Computed values

When the H–Ga complex ($\mathrm{H_{i}}$–$\mathrm{Ga_{Si}}$) in 4H-CSi (4H polytype, charge -1, spin 1/2, on the quasi-cubic site of Si, about Cs symmetry, nucleus: Si with 4 C at 1.87 to 1.91 Å and 1 H at 1.95 Å, 1.95 Å from the atom with the most spin, mean of 2 alike) is calculated with DFT-HSE06 (remark: this charge is never the stable one; the isotropic part lacks core polarization), the isotropic ²⁹Si hyperfine coupling a is -29.8 MHz and the axial ²⁹Si hyperfine coupling b (A∥ = a + 2b) is 0.59 MHz.

When the Te–Ga complex ($\mathrm{Te_{Si}}$–$\mathrm{Ga_{Si}}$) in diamond cubic Si in Fd$\bar{3}$m, no. 227 (charge 0, spin 1/2, about C3v symmetry, nucleus: Si with 4 Si at 2.35 to 2.36 Å, 3.65 Å from the atom with the most spin, mean of 6 alike) is calculated with PBEsol on HSE06 geometries (remark: the cell is far too small for this state; sensitive to the k-mesh; the isotropic part lacks core polarization), the isotropic ²⁹Si hyperfine coupling a is -8.31 MHz and the axial ²⁹Si hyperfine coupling b (A∥ = a + 2b) is -0.36 MHz.

When Cd substituting for Si ($\mathrm{Cd_{Si}}$) in alpha-quartz O$_2$Si (charge -1, spin 1/2, about C1 symmetry, nucleus: Si with 4 O at 1.57 to 1.64 Å, 4.13 Å from the atom with the most spin) is calculated with r2SCAN on HSE06 geometries (remark: the isotropic part lacks core polarization), the isotropic ²⁹Si hyperfine coupling a is 5.27 MHz and the axial ²⁹Si hyperfine coupling b (A∥ = a + 2b) is -0.42 MHz.

When the Si–Mg complex ($\mathrm{Si_{N}}$–$\mathrm{Mg_{Si}}$) in beta-N$_4$Si$_3$ (charge -2, spin 1/2, on the N site with 3 Si at a mean 1.74 Å, about Cs symmetry, nucleus: Si with 4 N at 1.69 to 1.74 Å, 4.14 Å from the atom with the most spin, mean of 2 alike) is calculated with PBEsol on HSE06 geometries (remark: the isotropic part lacks core polarization), the isotropic ²⁹Si hyperfine coupling a is -28.1 MHz and the axial ²⁹Si hyperfine coupling b (A∥ = a + 2b) is -1.90 MHz.

When La on Hf's site in HfSiO4 in I41/amd (charge 0, spin 1/2, about C1 symmetry, nucleus: Si with 4 O at 1.61 to 1.66 Å, 2.85 Å from the atom with the most spin) is calculated with DD-PBE0 on HSE06 geometries (remark: the defect's images may have set the spin's place; the isotropic part lacks core polarization), the isotropic ²⁹Si hyperfine coupling a is 12.6 MHz and the axial ²⁹Si hyperfine coupling b (A∥ = a + 2b) is -0.54 MHz.